crystal; space group; case; functional; remark; result; measured
tetragonal CaTi2Au3; #123; -; DFT-HSE06; doubtful; volume 19.3 Å³/atom; -
Rh4ZnGe2; P4/mmm; -; DFT-PBEsol; -; energy of formation -0.50 eV/atom; -
trigonal NbWSe2Te2; #156; -; DFT-HSE06; doubtful: it includes the strain energy of another functional's geometry; energy of formation -0.53 eV/atom; -
SrZrP2O8; P-3m1; -; DFT-PBEsol; -; "lowest optical phonon at the zone centre (negative if imaginary) -53.14 cm⁻¹; mean electronic relative permittivity 3.203; long-wavelength refractive index (mean over directions) 1.790; birefringence (extraordinary less ordinary index) -0.005"; -
tetragonal KRb2TeF; #123; -; DFT-r2SCAN; -; volume 32.3 Å³/atom; -
tetragonal Ag2ScGaSe4; #82; -; PBE0; -; bulk modulus 52 GPa; -
Pd5Cd; Cmmm; -; PET-OMat-S (machine-learned potential); -; energy of formation -0.18 eV/atom; -
Pd2CuAl; I4/mmm; -; DFT-HSE06; -; volume 13.7 Å³/atom; -
tetragonal CdPbSe2; #123; -; DFT-HSE06; -; "elastic constant C33 122.6 GPa; elastic constant C44 20.00 GPa; Poisson's ratio (Hill average) 0.285; longitudinal speed of sound in a polycrystal 3.517 km/s; transverse speed of sound in a polycrystal 1.929 km/s; elastic Debye temperature 215.4 K"; -
hexagonal W5MoN6; #189; -; PET-OMat-S (machine-learned potential); -; volume 10.3 Å³/atom; -
rhombohedral CdZn4Te5; #160; -; optB86b-vdW+U; -; hole mass (harmonic mean over directions) 0.288 m_e; -
CoNiFe; Imm2; -; DFT-PBEsol; -; "density of states within about 0.2 eV of the Fermi level 1.127 states/eV per atom; mean Fermi velocity 2.488 10⁵ m/s; spin polarisation near the Fermi level -66.34 %; shear modulus (Hill average) 92.65 GPa; Young's modulus (Hill average) 243.7 GPa; largest spin moment on one atom 2.531 μB"; "CoNiFe (Fm-3m): Young's modulus 162 GPa (polycrystal); CoNiFe (fcc, Fm-3m): shear modulus 62.1 GPa"
orthorhombic Cs2PtP2; #63; -; PET-OMAD-S (machine-learned potential); -; lowest optical phonon at the zone centre (negative if imaginary) 39.96 cm⁻¹; -
tetragonal NbNi2Al; #123; lattice fixed to that of NbPd2Al; DFT-HSE06; -; theoretical band gap 0.00 eV; unstrained NbNi2Al (Heusler, Fm-3m): band gap 0 eV (a metal, no gap)
tetragonal VNO; #109; -; rev-vdW-DF2; -; volume 11.0 Å³/atom; -
monoclinic K2Na2Cu4Te3Se; #8; -; DFT-r2SCAN; -; volume 25.1 Å³/atom; -
monoclinic Mg2Pt; #15; -; DFT-PBEsol; without LO-TO splitting; top optical phonon 371 cm-1; -
orthorhombic Mo2RuNi; #25; -; DFT-PBEsol; -; "lowest optical phonon at the zone centre (negative if imaginary) 77.50 cm⁻¹; electron-phonon coupling constant λ 0.863; electrons' mean free path at 300 K 2.746 nm"; -
tetragonal NaCa2SbO; #123; -; DFT (LDA); without LO-TO splitting; top optical phonon 382 cm-1; -
tetragonal WIr; #123; -; DFT-PBEsol; -; "resistivity times mean free path, ρλ (in the basal plane) 7.331 10⁻¹⁶ Ω m²; resistivity times mean free path, ρλ (along c) 9.668 10⁻¹⁶ Ω m²"; -
WP2; Cmc21; +1% biaxial strain in the (001) plane; DFT-r2SCAN; -; lowest optical phonon at the zone centre (negative if imaginary) 158.9 cm⁻¹; -
monoclinic W5Mo4; #12; -; MACE-MPA-0 (machine-learned potential); without LO-TO splitting; top optical phonon 254 cm-1; -
trigonal CaAl2C2; #164; -; RPA@r2SCAN; -; energy of formation -0.39 eV/atom; -
B3 beryllium telluride; -; -; DFT-r2SCAN; -; volume 22.7 Å³/atom; -